According to DFT-HSE06, Hf2InN (R-3m) has an electronic density of states near the Fermi level (within about 0.2 eV) of 0.315 states/eV per atom and a ⟨vF⟩ of 5.375 10⁵ m/s. According to HSEsol, HfZrTiN2 (R3m) has an electronic density of states near the Fermi level (within about 0.2 eV) of 0.257 states/eV per atom. According to DFT-r2SCAN, RhIn2 (Fm-3m) (on the lattice of AuIn2) has an electronic density of states near the Fermi level (within about 0.2 eV) of 0.556 states/eV per atom, a ⟨vF⟩ of 8.021 10⁵ m/s, a directionally averaged bare plasma frequency of 6.631 eV and a directionally averaged resistivity–mean free path product of 9.803 10⁻¹⁶ Ω m². According to DFT-PBEsol, MoPd4 (R-3m) (-0.75% biaxial strain in the (0001) plane) has an electronic density of states near the Fermi level (within about 0.2 eV) of 1.270 states/eV per atom, a strain-induced change in total energy of 2.311 meV atom⁻¹ and a mean in-plane stress σ∥ (positive = tensile) of -3.501 GPa.